ordered InAs₀.₅P₀.₅ (P3m1, No. 156), Fe_{In} (next to 1 As and 3 P), 1 in 18; DFT-PBEsol (remark: doubtful: the moment doesn't fit the electron count, so bands are partly filled on this k-mesh); total spin moment m_s of the cell: 4.457 Bohr magnetons; largest single-site spin moment (m_max): 3.142 Bohr magnetons
ordered HgS₀.₅Se₀.₅ (P3m1, No. 156), Bi_{S} (site 1 of 2), 1 in 8; DFT-PBEsol; ΔE_sub: 1.56 eV
ordered Mg₀.₅Zn₀.₅F₂ (Cmmm, No. 65), V_{F}⁰ (next to 2 Mg and 1 Zn), under -2% of biaxial strain in the (001) plane ({001} on the underlying tetragonal axes), 24-atom cell, from the pure elements; TPSS (remark: doubtful: it includes the strain energy of another functional's geometry); formation enthalpy: 5.87 eV
Ta3Mo2C5 (Immm); DFT-PBEsol; V/N: 10.7 Å³/atom
LaSiGeTaO8 (I-4m2); DFT-PBE; calculated VBM–CBM gap: 3.20 eV
Si₅C₃Ge₂ (Cm, No. 8), Bi_{Si} (site 5 of 5), 1 in 15; DFT (r2SCAN) (remark: doubtful); ΔE_sub: 2.45 eV
PtS (P42/mmc), under -1% of biaxial strain in the (001) plane; DFT-PBEsol; lattice constant a: 3.439 Å; c-axis length: 6.120 Å; vs measured: unstrained PtS (cooperite, P42/mmc): a = 3.47, c = 6.12 Å
W₃GeSi₅ (Fmm2, No. 42), (010) face, 20.5 Å film; DFT (LDA); DOS within ~0.2 eV of E_F: 0.365 states/eV per atom
L12 Ni₃Pt; DFT (LDA); DOS within ~0.2 eV of E_F: 1.755 states/eV per atom; spin polarization near the Fermi level: -64.16 %; largest single-site spin moment (m_max): 0.631 Bohr magnetons
GeSi₅ (P1̄, No. 2); DFT (r2SCAN); calculated largest E_g near the Fermi energy: 0.764 eV; calculated HOMO-LUMO energy gap ΔE_HL: 0.764 eV
CdZnSeTe (P3m1), (11-20) surface, 4.3 Å film; DFT-PBE; CBM depth below vacuum: 3.41 eV
Sb₂SSeTe (R3m, No. 160); PBE+D3(BJ); C13: 26.15 GPa; C33: 48.87 GPa; C44: 31.39 GPa; polycrystalline Poisson's ratio ν (Hill average): 0.240
InSe (R3m, No. 160), isolated sheet, 1 layer; HSE06@PBE; ionization energy: 6.46 eV
FeB-type YPt (Pnma), (010) surface, 6.7 Å film; DFT-PBEsol; average nearest-neighbor distance: 2.815 Å; extent of the slab's atomic coordinates along the surface normal: 4.262 Å; minimum nearest-neighbour distance: 2.776 Å
NiPdCs₄Sb₄ (C2/m, No. 12), (010) face, 11.3 Å film; DFT-PBEsol (remark: doubtful: the cell's symmetry or starting geometry may have kept it from a lower structure); extent of the slab's atomic coordinates along the surface normal: 10.21 Å
Sn₂Sb₂SeTe₄ (Cm, No. 8); DFT (r2SCAN); mean Sn–neighbor distance (6 nearest neighbors): 3.132 Å
Zr₃HfCN₃ (R3m, No. 160), Cᵢ⁰, 32-atom cell, from the pure elements; DFT (r2SCAN); formation enthalpy: 4.42 eV
AlGaNP (P3m1, No. 156), (112̄0) face, 5.2 Å film; DFT-PBEsol; ionization energy: 5.38 eV
Bi₂Te₂Se (R3̄m, No. 166), isolated sheet, 1 layer; PBE+D3(BJ); ionization energy: 5.34 eV
SnScSbTe₄ (R3m, No. 160), isolated sheet, 1 layer; vdW-DF2 (remark: doubtful); CBM depth below vacuum: 3.91 eV
Cd2SSe (P3m1); DFT-PBEsol; V/N: 26.3 Å³/atom
Cd₃ZnMg₂SSe₅ (P3m1, No. 156); DFT-PBEsol; hole effective mass (harmonic mean over directions): 0.307 m_e
ordered Hf₀.₂Ti₀.₈N (C2/m, No. 12), V_{N}⁰ (next to 2 Hf and 4 Ti), 30-atom cell; DFT-PBEsol; DOS within ~0.4 eV of E_F: 0.408 states/eV per atom
ordered In₀.₂₅Ga₀.₇₅Se (P3m1, No. 156), Cd_{In}, 1 in 4; PBE+D3 (remark: doubtful); total spin moment m_s of the cell: 0.003 Bohr magnetons; largest single-site spin moment (m_max): 0.000 Bohr magnetons
Cu₃InO₂ (P2, No. 3), (100) face, 4.6 Å film; DFT-PBEsol; ionization energy: 4.46 eV
rutile TiO₂ (P4₂/mnm, No. 136), (100) face, 11.5 Å film; DFT-PBEsol; CBM depth below vacuum: 5.53 eV; vs measured: TiO2 (rutile, P42/mnm): electron affinity = 4 eV
3R-MoSe₂, isolated sheet, 4 layers; HSE06@PBE (remark: doubtful: the step to a band edge, which was taken from another method's bands, may not hold here); CBM depth below vacuum: 3.80 eV
famatinite-type Cu₃AsSe₄, Mg_{Cu} (site 1 of 2), 1 in 12; DFT-PBEsol; DOS within ~0.4 eV of E_F: 0.391 states/eV per atom
AlIn3P2AsSb (Cm); DFT (r2SCAN) (remark: doubtful: it includes the strain energy of another functional's geometry); E_form: -0.35 eV atom⁻¹
ordered GaAs₀.₅Sb₀.₅ (P3m1, No. 156), (112̄0) face, 6.2 Å film; DFT (r2SCAN); CBM depth below vacuum: 4.54 eV
ScMg₃ (Pm3̄m, No. 221); DFT-PBEsol; lattice constant a: 4.480 Å
TiZrPb₂O₆ (Pmm2, No. 25), Tl_{Pb}, 1 in 8; DFT-PBE (remark: doubtful: it includes the strain energy of another functional's geometry); ΔE_sub: 1.96 eV